{"formula": "clean Si0.25Ge0.75(001)-2×1", "case": "band of the antisymmetric deformation of SiH3 bonded to Si (mixed with the scissor of SiH2 bonded to two Si; 3 modes per cell) at the reacting site after the step Si2H6(g) → Si2H5* + H* (at the two atoms of one dimer (bare Si and bare Si)), 2.5 nm² surface cell", "xc": "r2SCAN+rVV10", "remark": "the product may have lower forms", "harmonic wavenumber (intensity-weighted mean) [cm-1]": 918, "harmonic wavenumber with D in place of H [cm-1]": 661}